Computed values

r2SCAN+rVV10 shifted to the HSE06 gap gives RbBeCl3 (Cmc21) a refractive index at 589 nm (along a) of 1.67, a refractive index at 589 nm (along b) of 1.65 and a refractive index at 589 nm (along c) of 1.66.

r2SCAN+rVV10 shifted to the HSE06 gap predicts that In(HF2)F2 (C2/c) has a refractive index at 589 nm (at 51° from c) of 1.46, a refractive index at 589 nm (along b) of 1.47 and a refractive index at 589 nm (at 16° from a) of 1.52.

r2SCAN shifted to the HSE06 gap predicts that TlZrF5 (P21/c) has a refractive index at 589 nm (along b) of 1.74, a refractive index at 589 nm (perpendicular to the ab plane) of 1.75 and a refractive index at 589 nm (along a) of 1.77.

r2SCAN shifted to the HSE06 gap predicts that Mo$_{2}$O$_{11}$P$_{2}$ (Pnma, orthorhombic) has a refractive index at 589 nm (along a) of 1.88, a refractive index at 589 nm (along b) of 1.85 and a refractive index at 589 nm (along c) of 2.01.

r2SCAN+rVV10 shifted to the HSE06 gap predicts that C$_{12}$H$_{12}$Cu$_{2}$N$_{8}$ (P2$_{1}$/c, monoclinic) has a refractive index at 589 nm (at 23° from a) of 1.67, a refractive index at 589 nm (along b) of 2.06 and a refractive index at 589 nm (at 19° from c) of 2.15.

r2SCAN+rVV10 shifted to the HSE06 gap gives Ge$_{2}$PaTe$_{6}$Tl$_{3}$ (C2/m, monoclinic) a refractive index at 589 nm (at 8° from c) of 4.74, a refractive index at 589 nm (nearly perpendicular to the bc plane) of 5.49 and a refractive index at 589 nm (along b) of 5.48.

r2SCAN+rVV10 shifted to the HSE06 gap predicts that Ga$_{2}$S$_{4}$Zn (R$\bar{3}$m, rhombohedral) has a refractive index at 589 nm (across c) of 2.51 and a refractive index at 589 nm (along c) of 2.65.

r2SCAN shifted to the HSE06 gap gives Na2PbTcF8 (P2/m) a refractive index at 589 nm (at 34° from c) of 1.59, a refractive index at 589 nm (at 36° from a) of 1.66 and a refractive index at 589 nm (along b) of 1.66.

r2SCAN+U+rVV10 shifted to the HSE06 gap gives Br$_{6}$CaCs$_{2}$Mn (P$\bar{3}$m1, trigonal) a refractive index at 589 nm (across c) of 1.81 and a refractive index at 589 nm (along c) of 1.82.

r2SCAN shifted to the HSE06 gap predicts that CsRb2HgH5 (I4/mcm) has a refractive index at 589 nm (across c) of 1.82 and a refractive index at 589 nm (along c) of 1.85.

r2SCAN+rVV10 shifted to the HSE06 gap gives C16H22O10Pb2 (P-1) a refractive index at 589 nm (at 47° from b) of 1.66, a refractive index at 589 nm (at 27° from a) of 1.80 and a refractive index at 589 nm (at 34° from c) of 1.81.

r2SCAN+rVV10 shifted to the HSE06 gap gives C$_{16}$H$_{16}$N$_{2}$O$_{3}$ (P$\bar{1}$, triclinic) a refractive index at 589 nm (at 51° from c) of 1.62, a refractive index at 589 nm (at 38° from a) of 1.97 and a refractive index at 589 nm (at 51° from b) of 2.21.